DFT (r2SCAN) predicts that the neutral oxygen vacancy in tetragonal Al2MoO6 (P42/mnm) (oxygen chemical potential at its upper limit) has an E_f of 3.64 eV. DFT (r2SCAN) gives Hf3BeN (Cmcm) a shear modulus of elasticity of 108 GPa and a Young's modulus E of 264 GPa. a calculation of effective masses (r2SCAN on HSE06's structure, without spin-orbit coupling) gives CuIn2PS2 (I-4m2) an electron effective mass for density of states calculations of 0.08 m0, a m*_DOS,h of 1.94 m0, a ⟨m_h*⟩ of 1.05 m0, a minimum energy separation to the next conduction band for states near the CBM of 1.76 eV, a minimum directional electron effective mass of 0.08 m0 and a maximum directional electron effective mass of 0.10 m0. DFT (r2SCAN) predicts that the (311) face of orthorhombic strontium metaniobate (Pbcn) has a surface energy γ of 0.89 J/m^2. hybrid DFT (HSE06) gives orthorhombic Dy2AgO4 (Cmce) (remark: 4f levels left out) a calculated smallest valence-to-conduction band separation at the same k-point of 1.56 eV and a calculated band gap with SOC of 1.27 eV. DFT (r2SCAN) gives monoclinic Ba2LaNbO6 (C2/m) a K_0 of 130 GPa. the study of adsorption in HSE06+D4 (starting from r2SCAN+rVV10's structures) predicts that the (100) face of monoclinic Cd2Sn2SbP3 (C2) has a CO adsorption energy (HSE06+D4) of -0.34 eV. r2SCAN+U gives a neutral V vacancy in GaVO4 (Cmcm) a ΔM_tot per vacancy of 1 Bohr magnetons. a hydrogen-like model (on r2SCAN's band mass) gives interstitial Na in CdZnSi2P4 (I-4) (remark: a hydrogen-like estimate) a donor ionization energy ΔE_D from the conduction band edge of 0.04 eV and an ionisation energy of the defect's deepest level with respect to the closer band edge of 0.04 eV. r2SCAN+rVV10 gives the (01-18) face of rhombohedral CaSn3Te4 (R-3m) a surface energy γ of 0.33 J/m^2. r2SCAN+rVV10 predicts that trigonal La2YO3 (P-3m1) has a formation energy per atom of -3.16 eV atom⁻¹. RPBE predicts that the (0001) surface of CuGeAsTe (R3m) (remark: relaxed again to a volume 9% larger than its try's) has a CO adsorption energy (RPBE) of -0.67 eV, a COOH adsorption energy (RPBE) of 0.12 eV and an E_ads(CO) − E_ads(COOH) (RPBE) of -0.79 eV. DFT (r2SCAN) gives Hf2ZnB2 (P-6m2) a mass density of 10.70 g cm⁻³, an energy relative to competing phases of 110 meV per atom, an atomization energy per atom of 5.95 eV atom⁻¹ and an electronic DOS g(E_F) of 0.49 per eV per atom. DFT (r2SCAN) predicts that tetragonal CuHg2InSe4 (I-42m) has a shear modulus of elasticity of 18 GPa and a Young's modulus E of 48 GPa. DFT-PBEsol predicts that rhombohedral Ti6Al7 (R-3m) has a total magnetic moment per atom of 0.00 μB/atom. DFT (r2SCAN) predicts that interstitial carbon in orthorhombic Mn2FeGe3 (Cmmm) (remark: with the framework broken) has a C–host binding energy for a single guest atom of -3.14 eV. DFT (r2SCAN) gives cubic Fe3Co4Al (Im-3m) a formation energy per atom of -0.30 eV atom⁻¹. r2SCAN+rVV10 gives interstitial iodine in tetragonal Cd2TeSe (P-4m2) a V(host + one I atom) − V(host) of 34.6 Å^3 and an I-induced change in net cell magnetic moment (one atom added) of 1 Bohr magnetons. r2SCAN+rVV10 gives the (0001) face of β-arsenic telluride (R-3m) a surface energy γ of 0.18 J/m^2. DFT (r2SCAN) predicts that the neutral nitrogen vacancy in monoclinic Sc5Zr4N10 (C2/m) has a ΔM_tot per vacancy of 0.93 Bohr magnetons. the study of doping limits (r2SCAN, against HSE06's band edges) predicts that orthorhombic BaCu2Te2 (Pnma) has an n-type dopability limit below the conduction-band minimum (CBM) of 1.10 eV and a p-type dopability limit above the valence band edge of -0.56 eV. DFT (r2SCAN) predicts that cubic Ta2NbIr (Fm-3m) has a formation energy per atom of -0.45 eV atom⁻¹. DFT (r2SCAN) gives the neutral hafnium vacancy in orthorhombic Hf3Ni2Si3 (Cmcm) (hafnium chemical potential at its upper limit) an E_f of 4.01 eV. DFT (r2SCAN) predicts that a neutral Zn vacancy in Cd3ZnSe4 (P-43m) has a ΔM_tot per vacancy of 0.00 Bohr magnetons.